First-principles data

Ge$_2$Sn (#141) by WC -> density of states within about 0.2 eV of the Fermi level 0.083 states/eV per atom
hafnium molybdenum platinum sulfide (HfMoPtS$_6$) (#156) by DFT (LDA) -> density of states within about 0.2 eV of the Fermi level 0.200 states/eV per atom